CuV2 (103) (No. 71) was studied in r2SCAN, where its work function equals 3.89 eV. Tc2VTi (210) (No. 225) was studied in r2SCAN, where its work function equals 4.03 eV. Cr5Ba5O14 (11-20) (No. 164) was studied in r2SCAN, where its work function equals 3.68 eV. Within r2SCAN, ZnAgBa (11-22) (No. 187) is found to have a work function of 2.59 eV.